r²SCAN predicts that Ca2CuAlAs2Se (No. 10) has a formation energy of -1.2 eV/atom.

r²SCAN gives Zn12As7Te2 (No. 12) a formation energy of -0.2 eV/atom.

r²SCAN gives AcRhSi3 (No. 12) a formation energy of -0.8 eV/atom.

r²SCAN gives CsTi2W7Si18N36 (No. 187) a formation energy of -1.1 eV/atom.

r2SCAN+rVV10 gives RbAlTe2 (No. 15) a formation energy of -0.9 eV/atom.

r²SCAN predicts that ZrTa3N6 (P21/m) has a formation energy of -1.4 eV/atom.

r²SCAN predicts that Th3Ir3O11 (Pn-3) has a formation energy of -2.4 eV/atom.

r2SCAN+rVV10 gives LiMgGaO3 (No. 36) a formation energy of -2.4 eV/atom.

HSE06 predicts that Li3Ga2N3 (No. 156) has a formation energy of -0.5 eV/atom.

HSE06 predicts that Ba3ScHfZrO8F (No. 99) has a formation energy of -3.5 eV/atom.

r²SCAN predicts that InAs3O9 (P63/m) has a formation energy of -1.3 eV/atom.

r²SCAN predicts that Tl8Mo3O20(SeO4) (No. 1) has a formation energy of -1.2 eV/atom.